{"formula": "Ti3N2", "sg": "R-3c, no. 167", "case": "carbon at an interstitial site (C_i)", "xc": "r2SCAN meta-GGA", "binding energy of an extra carbon atom to the host lattice [eV]": 0.85, "volume occupied by a single inserted C atom [Å3]": 3.6, "difference in total cell magnetic moment (with minus without one interstitial C atom) [μ_B]": 0.00}
{"formula": "La11In8Ga12VO48", "sg": "C2, no. 5", "xc": "r2SCANh", "remark": "the magnetic order is undecided", "site magnetic moment (max.) [μ_B]": 1.63, "net magnetization [T]": 0.02}
{"formula": "HgBeSi2N4", "sg": "I-4, no. 82", "xc": "r2SCAN meta-GGA", "mean atomic volume [Å³ per atom]": 10}
{"formula": "Ag3Rh2IrS6", "sg": "C2/m, no. 12", "xc": "r2SCAN meta-GGA", "B0 [GPa]": 101}
{"formula": "Li5Cu7", "sg": "C2/m, no. 12", "xc": "r2SCAN meta-GGA", "magnetization M [Bohr magnetons per atom]": 0.0}
{"formula": "Mg4Cd12Te15Se", "sg": "R3m", "xc": "HSEsol", "magnetization M [Bohr magnetons per atom]": 0.0}
{"formula": "Sc16HfGe15O56", "sg": "R-3m, no. 166", "xc": "HSE06 hybrid DFT", "calculated E_gap [eV]": 5.5}
{"formula": "Mo2Ge2C", "sg": "P6_3/mmc, no. 194", "xc": "r2SCAN meta-GGA", "shear modulus [GPa]": 60, "modulus of elasticity [GPa]": 163}
{"formula": "magnesium thioindate (MgIn2S4)", "sg": "C2/m, no. 12", "xc": "Slack's formula on r2SCAN+rVV10's elastic constants", "lattice thermal conductivity at 300 K from the Slack model [W m⁻¹ K⁻¹]": 8.6}
{"formula": "Hg2CdTe2S", "sg": "Cmc21", "case": "interstitial P", "xc": "r2SCAN+rVV10, against HSE06's band edges", "depth of the deepest CTL from the closest band edge [eV]": 0.22}
{"formula": "rubidium cyanamide (Rb2CN2)", "sg": "C2/m, no. 12", "xc": "r2SCAN meta-GGA", "ε_STH − ε_VBM [eV]": 1.15, "EST (hole) [eV]": 0.473}
{"formula": "(213)-oriented kesterite AgCuZnSnSe4 surface", "xc": "r2SCAN meta-GGA", "remark": "may be polar", "γ_surf [J m-2]": 0.4}